crystal	system	functional	remark	result
oxygen vacancy near the a-ZrO₂/a-Al₂O₃ interface	5.2 Å from interface 2 in a-Al₂O₃, coordinated by 3 Al	DFT-HSE06	one site in one model; a lower structure may be missing; this method missed its lab check	(+2/0) charge transition level above the VBM of amorphous ZrO₂ 3.80 eV; Ec − E(+2/0), amorphous ZrO₂ 1.27 eV; (+2/0) charge transition level above the VBM of amorphous Al₂O₃ 3.58 eV; Ec − E(+2/0), amorphous Al₂O₃ 1.86 eV
interstitial H near the interface of amorphous ZrO2 on amorphous SiO2	4.6 Å into the amorphous ZrO2 from interface 1, bonded to 1 O at charge +1, bonded to 3 Zr at charge -1	DFT-HSE06	one site in one model; a metastable level; the H stays a proton, with its electrons on the stack's own atoms; its depth differs with its charge; this method missed its lab check	(0/-1) charge transition level above the VBM of amorphous ZrO₂ 2.62 eV; Ec − E(0/-1), amorphous ZrO₂ 2.45 eV; (0/-1) charge transition level above the VBM of amorphous SiO₂ 3.32 eV; Ec − E(0/-1), amorphous SiO₂ 4.16 eV